First-principles data

(0001)-oriented α-Al2O3 with a hydroxylated surface, 15.3 bridge-bonded OH per nm², reaction O-H* + FeCp2 → O-Fe(C5H5)* + CpH (first ligand exchange), 1.37 nm² supercell
functional: r2SCAN+rVV10
Fe-O internuclear distance across the new bond in the optimized product structure: 1.92 Å

hydroxylated monoclinic HfO2(-111) with 2.3 terminal and 2.3 bridging OH/nm², reaction O-H* + FeCp2 → O-Fe(C5H5)* + CpH (first ligand exchange), 1.31 nm² supercell
functional: r2SCAN+rVV10
Fe-O internuclear distance across the new bond in the optimized product structure: 1.86 Å